* BiScAl2O6 (I-42m): PBE (remark: doubtful: it includes the strain energy of another functional's geometry) formation enthalpy -2.46 eV/atom
* PbCaC<sub>2</sub>O<sub>6</sub> (R-3): PBEsol formation enthalpy -1.90 eV/atom
* InLuSi<sub>2</sub>O<sub>7</sub> (C2): MACE-MPA-0+D3(BJ) (machine-learned potential) formation enthalpy -2.99 eV/atom
* FeLi<sub>3</sub>Rb<sub>2</sub>O<sub>4</sub> (Ibam): PBE+U formation enthalpy -1.88 eV/atom